First-principles data

BaVO₂H (space group P4/mmm, no. 123) by LAK => highest spin moment of any atom 1.735 Bohr magnetons
Tl₂MnSnTe₄ (space group I4̄2m, no. 121), (001) in-plane biaxial strain of +2% by TPSS => highest spin moment of any atom 4.213 Bohr magnetons
RbErS2 (space group R-3m), +1% uniaxial strain along [1-100] by HSE06 hybrid DFT (remark: doubtful: the run may have ended in a false, metastable or unconverged electronic or spin state) => highest spin moment of any atom 2.959 Bohr magnetons
Mg₄CrSTe₄ (space group I4̄, no. 82) by DFT (PBEsol) => highest spin moment of any atom 3.468 Bohr magnetons, electronic density of states near the Fermi level (within about 0.2 eV) 0.320 states/eV per atom, spin polarization near EF 100 %